{"compound": "TiSi3O8", "space_group": "C2, monoclinic", "system": "in the GeSi3O8 lattice", "method": "PBEsol", "mean nearest-neighbour distance [angstrom]": 1.639}
{"compound": "Pb2Se2VO8Cl", "space_group": "P21, monoclinic", "system": "[010], [100] shear strain component = +1.5%", "method": "r2SCAN", "mean nearest-neighbour distance [angstrom]": 1.905, "minimum first-shell coordination distance d_min of O [angstrom]": 1.636, "longest O bond length in the first coordination shell [angstrom]": 1.976}
{"compound": "KO3Br", "space_group": "R3m, rhombohedral", "system": "[0001], [11-20] shear strain component = +1.5%", "method": "PBEsol", "mean nearest-neighbour distance [angstrom]": 1.914, "minimum first-shell coordination distance d_min of K [angstrom]": 2.837, "longest K bond length in the first coordination shell [angstrom]": 3.055}
{"compound": "ordered GaP0.6Sb0.4", "space_group": "R3m, rhombohedral", "system": "in the In5P3Sb2 lattice", "method": "r2SCAN", "mean nearest-neighbour distance [angstrom]": 2.586, "mean Ga-site bond distance (CN = 4) [angstrom]": 2.674}
{"compound": "cubic ZrPbO3", "space_group": "Pm-3m, cubic", "method": "PBE", "mean nearest-neighbour distance [angstrom]": 2.262, "a [angstrom]": 4.177, "mean Zr-site bond distance (CN = 6) [angstrom]": 2.089, "experiment": "a = 4.16 Å (cubic perovskite, paraelectric, 523 K)"}
{"compound": "Mo3Mn3IrCo", "space_group": "Pm", "system": "on the lattice of Mo3Mn3IrPt", "method": "LDA", "mean nearest-neighbour distance [angstrom]": 2.450, "mean Co-site bond distance (CN = 12) [angstrom]": 2.620}
{"compound": "ordered Sb2S1.5Te1.5", "system": "sheet", "method": "PBEsol", "mean nearest-neighbour distance [angstrom]": 2.751, "thickness t measured between outermost atomic centres [angstrom]": 7.678, "a [angstrom]": 4.037, "cell length b [angstrom]": 6.889, "mean Sb-site bond distance (CN = 6) [angstrom]": 2.911}
{"compound": "ordered Ni3Ga0.5Al0.5", "space_group": "P4/mmm, tetragonal", "system": "(001) biaxial strain, ε∥ = +3%, ε⊥ = 0", "method": "PBEsol", "mean nearest-neighbour distance [angstrom]": 2.529, "minimum first-shell coordination distance d_min of Ga [angstrom]": 2.531, "longest Ga bond length in the first coordination shell [angstrom]": 2.566}